First-principles data

Crystal & Case & Method & Remark & Result \\
\hline
amorphous InGaZnO4 of low density (4.75 g/cm³) & Ga atom (bonded to 4 O; 3.82 Å from the defect) at an O vacancy (charge 0; the missing O was bonded to 1 In and 2 Ga; nearest metals Ga at 1.5 Å, In at 1.9 Å, Ga at 2.7 Å, Zn at 3.2 Å and Zn at 3.3 Å) & HSE06 on r²SCAN geometries & such values missed their lab check; a learned potential made the glass; the sign means little, as η is near 1 & C_Q (e²qQ/h) of ⁷¹Ga 14.7 MHz \\
amorphous In-Ga-Zn oxide (In:Ga:Zn = 1:3:2) & Ga atom (bonded to 4 O; 3.63 Å from the defect) at interstitial H (charge +1; as a hydroxyl; nearest metals Ga at 2.3 Å, Zn at 2.4 Å, Ga at 3.3 Å, Zn at 3.3 Å and Zn at 3.4 Å) & HSE06 on r²SCAN geometries & such values missed their lab check; a learned potential made the glass & C_Q (e²qQ/h) of ⁷¹Ga -10.0 MHz \\
amorphous In-Ga-Zn-O (In:Ga:Zn = 2:2:1) & Ga atom (bonded to 4 O; 3.82 Å from the defect) at interstitial H (charge -1; as H on metal; nearest metals Ga at 1.6 Å, In at 2.5 Å, Zn at 3.3 Å, Zn at 3.3 Å and In at 3.3 Å) & HSE06 on r²SCAN geometries & such values missed their lab check; a learned potential made the glass; usually not the lowest form at this charge & C_Q (e²qQ/h) of ⁷¹Ga -17.6 MHz \\
amorphous In-Ga-Zn-O (In:Ga:Zn = 4:1:1) & Ga atom (bonded to 5 O at 1.86 to 2.20 Å), undefected host, quenched structure no. 1 & LAK on r²SCAN geometries & such values missed their lab check; a learned potential made the glass & C_Q (e²qQ/h) of ⁷¹Ga 23.2 MHz \\
Ga2O3 in the amorphous state & Ga atom (with a share of the trapped electrons; neighbours O at 1.87, 1.90 and 1.93 Å; nearest metal Ga at 2.46 Å; 1.66 Å from the defect) at an O vacancy (charge 0; the missing O was bonded to 3 Ga; nearest metals Ga at 1.7 Å, Ga at 1.9 Å, Ga at 3.1 Å, Ga at 3.2 Å and Ga at 3.7 Å) & HSE06 on r²SCAN geometries & such values missed their lab check; a learned potential made the glass; includes a lasting rearrangement of the glass; the sign means little, as η is near 1 & C_Q (e²qQ/h) of ⁷¹Ga 14.7 MHz; electric field gradient asymmetry parameter 0.87 \\
amorphous In-Ga-Zn-O (In:Ga:Zn = 1:4:1) & Ga atom (bonded to 4 O; 3.35 Å from the defect) at an O vacancy holding two H (charge 0; as two H on metals; the missing O was bonded to 1 In and 2 Ga; nearest metals Ga at 2.1 Å, Ga at 2.4 Å, In at 2.5 Å, Ga at 2.9 Å and Ga at 3.3 Å) & LAK on r²SCAN geometries & such values missed their lab check; a learned potential made the glass; the sign means little, as η is near 1 & C_Q (e²qQ/h) of ⁷¹Ga -18.0 MHz \\